Task: estimate the DFT-r2SCAN result for the 193Ir Mössbauer spectrum of Ta2Ir2InSb in I-42d.
Answer: isomer shift against Ir metal (Ir) 1.12 mm/s

Task: estimate the DFT-r2SCAN result for Ir-193 Moessbauer spectrometry of Sr2IrSi2 in C2/m.
Answer: isomer shift against Ir metal (Ir) 0.36 mm/s

Task: estimate the r2SCAN+rVV10 result for Ir-193 Moessbauer spectrometry of Ba2IrN in I-42d.
Answer: isomer shift against Ir metal (Ir) 1.93 mm/s

Q: What does DFT-r2SCAN give for the 193Ir Mössbauer spectrum of Ti5Fe4Ir in P4/mmm?
A: The isomer shift against Ir metal (Ir) is 1.37 mm/s.

Task: estimate the DFT-r2SCAN result for Ir-193 Moessbauer spectrometry of Gd2IrO6 in P212121.
Answer: isomer shift against Ir metal (Ir) 0.88 mm/s

Q: What does DFT-r2SCAN give for Ir-193 Moessbauer spectrometry of LaScZrIr2 in I-4m2?
A: The isomer shift against Ir metal (Ir) is 2.57 mm/s.

Q: What does DFT-r2SCAN give for Ir-193 Moessbauer spectrometry of Y3Mg3IrPt2 in P-62m?
A: The isomer shift against Ir metal (Ir) is 1.82 mm/s.

Task: estimate the DFT-r2SCAN result for Ir-193 Moessbauer spectrometry of SrIrGa in P-6m2.
Answer: isomer shift against Ir metal (Ir) 1.29 mm/s